RPBE-D3//r2SCAN+rVV10 predicts that GaMe3 adsorbed on hydroxylated α-Al2O3(0001), with 5.1 terminal OH and 5.1 bridging OH per nm² (coverage 0.73 per nm², intact) (remark: not checked against measurements) has an adsorption energy (negative if bound) of -0.74 eV.